{"compound": "Bi14O20(SO4)", "space_group": "Cm", "method": "r²SCAN", "density [g/cm³]": 8.47, "energy above competing phases [meV/atom]": -12, "cohesive energy [eV/atom]": 3.98}
{"compound": "La15ScSi24O72", "space_group": "P1", "method": "r²SCAN", "density [g/cm³]": 4.10, "energy above competing phases [meV/atom]": 46, "cohesive energy [eV/atom]": 6.73}
{"compound": "uranium iridium silicide UIrSi", "space_group": "Pnma", "method": "r²SCAN+rVV10", "density [g/cm³]": 13.99, "energy above competing phases [meV/atom]": 7, "cohesive energy [eV/atom]": 6.95, "states at Fermi level [per eV per atom]": 0.44}
{"compound": "titanium gold antimonide Ti6AuSb", "space_group": "Pm-3", "method": "r²SCAN", "density [g/cm³]": 7.40, "energy above competing phases [meV/atom]": 1, "cohesive energy [eV/atom]": 4.67, "states at Fermi level [per eV per atom]": 0.71}
{"compound": "lithium silver indium sulfide LiAgIn2S4", "space_group": "I-4", "method": "r²SCAN+rVV10", "density [g/cm³]": 4.20, "energy above competing phases [meV/atom]": 0, "cohesive energy [eV/atom]": 3.64}
{"compound": "magnesium palladium antimonide MgPd2Sb", "space_group": "Fm-3m", "method": "r²SCAN+rVV10", "density [g/cm³]": 8.83, "energy above competing phases [meV/atom]": 22, "cohesive energy [eV/atom]": 3.97, "states at Fermi level [per eV per atom]": 0.29}
{"compound": "bismuth titanium vanadium oxide Bi7TiV8O32", "space_group": "P1", "method": "r²SCAN", "density [g/cm³]": 6.38, "energy above competing phases [meV/atom]": 50, "cohesive energy [eV/atom]": 5.28}
{"compound": "β-LiAsSe2", "method": "r²SCAN+rVV10", "density [g/cm³]": 4.53, "energy above competing phases [meV/atom]": -24, "cohesive energy [eV/atom]": 3.16}
{"compound": "SrBiFeTiO6", "space_group": "P21", "method": "r²SCAN+U", "density [g/cm³]": 6.67, "energy above competing phases [meV/atom]": 29}
{"compound": "thallium calcium chloride Tl4CaCl6", "space_group": "R-3c", "method": "r²SCAN+rVV10", "density [g/cm³]": 5.42, "energy above competing phases [meV/atom]": 23, "cohesive energy [eV/atom]": 3.41}
{"compound": "copper antimonide Cu11Sb3", "space_group": "Amm2", "method": "r²SCAN", "density [g/cm³]": 9.03, "energy above competing phases [meV/atom]": 86, "cohesive energy [eV/atom]": 3.52, "states at Fermi level [per eV per atom]": 0.21}
{"compound": "intermetallic PdCu", "space_group": "I41/amd", "method": "r²SCAN", "density [g/cm³]": 10.59, "energy above competing phases [meV/atom]": 23, "cohesive energy [eV/atom]": 4.10, "states at Fermi level [per eV per atom]": 0.24}
{"compound": "zirconium zinc nitride Zr3Zn3N", "space_group": "Fd-3m", "method": "r²SCAN+rVV10", "density [g/cm³]": 7.36, "energy above competing phases [meV/atom]": -23, "cohesive energy [eV/atom]": 4.85, "states at Fermi level [per eV per atom]": 0.53}
{"compound": "barium tin oxide BaSnO2", "space_group": "P21/c", "method": "r²SCAN", "density [g/cm³]": 6.04, "energy above competing phases [meV/atom]": 89, "cohesive energy [eV/atom]": 4.94}
{"compound": "sodium aluminum iodide NaAlI4", "space_group": "Pnma", "method": "r²SCAN+rVV10", "density [g/cm³]": 3.90, "energy above competing phases [meV/atom]": -29, "cohesive energy [eV/atom]": 2.79}
{"compound": "ScSbTe3", "space_group": "Pnma", "method": "r²SCAN+rVV10", "density [g/cm³]": 5.62, "energy above competing phases [meV/atom]": 21, "cohesive energy [eV/atom]": 3.67}
{"compound": "Rb3YF6", "space_group": "I4/mmm", "method": "r²SCAN", "density [g/cm³]": 3.25, "energy above competing phases [meV/atom]": 113, "cohesive energy [eV/atom]": 4.62}
{"compound": "niobium telluride Nb2Te", "space_group": "P4/nmm", "method": "vdW-DF3-opt2", "density [g/cm³]": 8.12, "energy above competing phases [meV/atom]": 8, "states at Fermi level [per eV per atom]": 0.83}
{"compound": "L12 NbRu3", "space_group": "Pm-3m", "method": "r²SCAN", "density [g/cm³]": 11.33, "energy above competing phases [meV/atom]": 46, "cohesive energy [eV/atom]": 6.48, "states at Fermi level [per eV per atom]": 1.03}
{"compound": "SrSiN2", "space_group": "Cmce", "method": "r²SCAN", "density [g/cm³]": 4.35, "cohesive energy [eV/atom]": 5.40}
{"compound": "lanthanum palladium germanide LaPdGe", "space_group": "P63/mmc", "method": "r²SCAN", "density [g/cm³]": 7.60, "cohesive energy [eV/atom]": 4.96, "states at Fermi level [per eV per atom]": 0.986}
{"compound": "cobalt manganese selenide Co2MnSe4", "space_group": "C2/m", "method": "r²SCAN+rVV10", "density [g/cm³]": 6.52, "energy above competing phases [meV/atom]": 40, "cohesive energy [eV/atom]": 3.94, "states at Fermi level [per eV per atom]": 0.20}
{"compound": "titanium tungsten nitride Ti7WN8", "space_group": "Fm-3m", "method": "r²SCAN+rVV10", "density [g/cm³]": 6.90, "energy above competing phases [meV/atom]": 51, "cohesive energy [eV/atom]": 6.86, "states at Fermi level [per eV per atom]": 0.41}
{"compound": "Cd3In2Se6", "space_group": "R3", "method": "r²SCAN+rVV10", "density [g/cm³]": 5.46, "energy above competing phases [meV/atom]": 21, "cohesive energy [eV/atom]": 3.01}
{"compound": "calcium iron nitride Ca3Fe3N5", "space_group": "P-1", "method": "r²SCAN", "density [g/cm³]": 4.07, "energy above competing phases [meV/atom]": -60, "cohesive energy [eV/atom]": 4.75}
{"compound": "Bi2GeTe4", "space_group": "R-3m", "method": "r²SCAN+rVV10", "density [g/cm³]": 7.31, "energy above competing phases [meV/atom]": 22, "cohesive energy [eV/atom]": 2.93, "lab value": "density = 7.54 g/cm³ (hexagonal, experimental density)"}
{"compound": "mercury aluminum selenide Hg3Al2Se6", "space_group": "R3", "method": "r²SCAN", "density [g/cm³]": 6.13, "energy above competing phases [meV/atom]": 42, "cohesive energy [eV/atom]": 2.74}
{"compound": "NdTa3O9", "space_group": "P21/m", "method": "r²SCAN", "density [g/cm³]": 8.25, "energy above competing phases [meV/atom]": -5}
{"compound": "defect chalcopyrite CdAl2Te4", "method": "r²SCAN", "density [g/cm³]": 4.85, "energy above competing phases [meV/atom]": -22, "cohesive energy [eV/atom]": 3.06, "lab value": "density = 5.1 g/cm³ (defect chalcopyrite (uncertain))"}
{"compound": "intermetallic Sc4CoNi2", "space_group": "R-3m", "method": "r²SCAN", "density [g/cm³]": 4.86, "energy above competing phases [meV/atom]": 56, "cohesive energy [eV/atom]": 4.61, "states at Fermi level [per eV per atom]": 0.50}
{"compound": "barium holmium oxide Ba3Ho2O6", "space_group": "I4/mmm", "method": "r²SCAN", "density [g/cm³]": 6.84, "energy above competing phases [meV/atom]": 43}
{"compound": "Ra5Si2N6", "space_group": "P212121", "method": "r²SCAN", "density [g/cm³]": 7.93, "energy above competing phases [meV/atom]": 30, "cohesive energy [eV/atom]": 4.40}